DFT results

Fe2O3 [Ia-3], (111) surface
functional: r2SCAN+U
adsorption energy of CO on a metal or metalloid ion: -0.33 eV

Ag2HgGeSeS3 [Cm]
functional: HSE06
net moment: 0.00 μB per atom